ZrGeO4 (space group I41/a), N on O's site, in the growth that favours it most by r2SCAN with HSE06 band edges => formation energy with Fermi level in mid gap 2.45 eV